Within hybrid DFT (HSE06), a neutral Al vacancy in Al2MnO4 spinel in Fd-3m, cubic (28-atom host supercell) (remark: doubtful) is found to have a net spin magnetization integrated over the cell of 0.000 μ_B and a largest local magnetic moment (spin contribution) of 4.183 μ_B.

Pb substituting for Na in Na2MgC2O6 in R-3 (1 in 8) was studied in DFT-PBE, where its net spin magnetization integrated over the cell equals 1 μ_B and its largest local magnetic moment (spin contribution) equals 0.133 μ_B.

Within SCAN, N substituting for C (site 6 of 6) in SnSi5C6 in P3m1 (1 in 24) (remark: doubtful) is found to have a net spin magnetization integrated over the cell of 0.125 μ_B and a largest local magnetic moment (spin contribution) of 0.007 μ_B.

Within DFT-PBE, the neutral Ta self-interstitial in ordered YTa0.5Nb0.5O4 in P2, monoclinic (24-atom host supercell) is found to have a net spin magnetization integrated over the cell of 1 μ_B and a largest local magnetic moment (spin contribution) of 0.358 μ_B.

Within PBE+D3, a N atom occupying an O lattice site (site 4 of 5) in ordered Mg0.4Zn0.6O in R3m, rhombohedral (dopant: N, 6.67%) is found to have a net spin magnetization integrated over the cell of 1 μ_B and a largest local magnetic moment (spin contribution) of 0.438 μ_B.

Within r2SCAN+D3(BJ), a neutral S vacancy in LuSH in P4/nmm, tetragonal (24-atom host supercell) (remark: doubtful) is found to have a net spin magnetization integrated over the cell of 0.148 μ_B and a largest local magnetic moment (spin contribution) of 0.004 μ_B.

A Nb atom occupying a W lattice site (site 2 of 2) in ordered Mg0.5Zn0.5WO4 in P2, monoclinic (on 1 of 4 sublattice sites) was studied in LAK, where its net spin magnetization integrated over the cell equals 1 μ_B and its largest local magnetic moment (spin contribution) equals 0.138 μ_B.

A Ti atom occupying an Al lattice site (next to 4 P) in Al3P2As in I-4m2, tetragonal (on 1 of 15 sublattice sites) was studied in RPBE, where its net spin magnetization integrated over the cell equals 1 μ_B and its largest local magnetic moment (spin contribution) equals 0.735 μ_B.